Simulation summary

compound, symmetry, case, functional, remark, result
LaCu2GaSn, "P4/nmm, #129", "neutral Cu antisite on the La site, 30-atom supercell", r²SCAN+SOC, -, electronic DOS in a window of about ±0.4 eV centered on the Fermi energy 0.418 states/eV per atom
MgLa7, "Fm-3m, #225", -, HISS, -, electronic DOS in a window of about ±0.4 eV centered on the Fermi energy 0.995 states/eV per atom
(100) Ag2GaAl6 surface, "C2/m, #12", 4.2 Å thin film, DFT (r2SCAN), doubtful, electronic DOS in a window of about ±0.2 eV centered on the Fermi energy 0.549 states/eV per atom
Ti2VCN2, "I4/mmm, #139", -, PBEsol+DMFT, -, maximum long-time d-shell magnetic moment in the paramagnetic phase 0.310 Bohr magnetons; highest instantaneous on-site magnetic moment of the d electrons 1.789 Bohr magnetons; quasiparticle mass enhancement factor m*/mb 1.296
(11-20) PdAuNiSn2 surface, "P3m1, #156", 8.7 Å thin film, hybrid DFT (HSE06), -, electronic DOS in a window of about ±0.2 eV centered on the Fermi energy 0.337 states/eV per atom
(110) GdCuS2 surface, "P21/c, #14", 9.3 Å thin film, HSE12s, -, ionization potential (IP) 5.28 eV
cooperite (platinous sulfide), -, "Na dopant on a Pt site, 1/16 substitution", optB86b-vdW, doubtful: it includes the strain energy of another functional's geometry, ΔE_sub -0.15 eV
LaRhGa3, "I4mm, #107", -, PET-OMAD-S (machine-learned potential), -, min. optical phonon freq. at Γ (imag. as negative) 67.29 cm⁻¹